Calculated properties

According to rev-vdW-DF2, monoclinic Ga3In3S2Se4 (space group Cm, monoclinic) (-1% axial strain in the [100] direction) has a mean electron effective mass of 0.10 m_e.

At the PET-OMat-S+D3(BJ) (machine-learned potential) level, InGaAlAs3 (space group Cm) shows a shear modulus (Hill average) of 32.26 GPa, a Young's modulus (Hill average) of 82.79 GPa, a Poisson's ratio (Hill average) of 0.283, a Vickers hardness (empirical estimate) of 4.871 GPa, a longitudinal speed of sound in a polycrystal of 4.662 km/s and a transverse speed of sound in a polycrystal of 2.564 km/s.

At the PBE+U level, monoclinic CdCoO5P (space group C2, monoclinic) shows a net magnetic moment of 0.2 μB/atom.

According to r²SCAN, monoclinic Co8GeSi7 (space group Pm, monoclinic) has a calculated band gap of 0.0 eV.

At the PET-OMat-S (machine-learned potential) level, orthorhombic CaS4Ti2 (space group Imma, orthorhombic) shows a volume of 21 Å³/atom.

According to r²SCAN+rVV10, tetragonal HLaS (space group P4/nmm, tetragonal) has an elastic constant C13 of 60.49 GPa, an elastic constant C33 of 95.91 GPa, an elastic constant C44 of 48.64 GPa, a Poisson's ratio (Hill average) of 0.278, a longitudinal speed of sound in a polycrystal of 5.218 km/s and a transverse speed of sound in a polycrystal of 2.895 km/s.

According to PBEsol, tetragonal AlGa3P4 (space group P-4m2, tetragonal) has a lattice constant a of 3.854 Å, a lattice constant c of 10.88 Å, a density of 3.700 g/cm³ and a mean distance to the nearest neighbour of 2.358 Å.

According to PBEsol, monoclinic GaH2O4Y (space group Pm, monoclinic) ((001)-plane biaxial strain: -3%, cell clamped out of plane) has a calculated band gap of 3.3 eV.

According to PBEsol, orthorhombic cadmium selenite (space group Pnma, orthorhombic) (+0.8% equibiaxial strain in (010)) has an energy relative to the unstrained cell of 0.541 meV/atom and a mean in-plane stress, positive in tension of 0.931 GPa.

At the GFN1-xTB (tight binding) level, hexagonal MoS8W3 (space group P-6m2, hexagonal) (-4.5% equibiaxial strain in (0001)) shows an energy relative to the unstrained cell of 53.84 meV/atom and a mean in-plane stress, positive in tension of -12.16 GPa.

At the SevenNet-0+D3(BJ) (machine-learned potential) level, orthorhombic BeCdSe2Te2Zn2 (space group Cmm2, orthorhombic) shows a shear modulus (Hill average) of 15.89 GPa, a Young's modulus (Hill average) of 43.54 GPa, a Poisson's ratio (Hill average) of 0.370, a longitudinal speed of sound in a polycrystal of 3.732 km/s, a transverse speed of sound in a polycrystal of 1.697 km/s and an elastic Debye temperature of 194.7 K.

At the PBE level, cubic GeO4Sn (space group F-43m, cubic) (in the TiGeO4 lattice) shows a lowest optical phonon at the zone centre (negative if imaginary) of -211.9 cm⁻¹ and a mean electronic relative permittivity of 2.359.

At the PBE level, AuSn2 (space group I4/mmm) (-2.4% biaxial strain in the (001) plane) shows an energy relative to the unstrained cell of 7.312 meV/atom and a mean in-plane stress, positive in tension of -1.964 GPa.

At the SevenNet-0 (machine-learned potential) level, CdScInO4 (space group R3m) (-1.5% uniaxial strain along [0001]) shows an energy relative to the unstrained cell of 1.512 meV/atom and a uniaxial stress, positive in tension of -2.263 GPa.

At the PET-OMat-S (machine-learned potential) level, MgCo3Ni3Sn6 (space group Cmm2) (+0.8% biaxial strain in the (001) plane) shows an energy relative to the unstrained cell of 1.387 meV/atom and a mean in-plane stress, positive in tension of 1.650 GPa.

At the PW91+SOC level, tetragonal Al2AsSb (space group P-4m2, tetragonal) shows a calculated smallest direct gap of 0.563 eV.